Calculated properties

At the PET-OMat-S (machine-learned potential) level, Hf5TiN6 (#10) shows a shear modulus (Hill average) of 139.7 GPa, a Young's modulus (Hill average) of 353.2 GPa, a Poisson's ratio (Hill average) of 0.265, a longitudinal speed of sound in a polycrystal of 5.915 km/s, a transverse speed of sound in a polycrystal of 3.346 km/s and an elastic Debye temperature of 492.8 K.